Simulation summary

| Crystal | Space group | Functional | Heat of formation [eV/atom] |
|---|---|---|---|
| FePtPdCu | F-43m, No. 216 | MACE-MPA-0 (machine-learned potential) | -0.14 |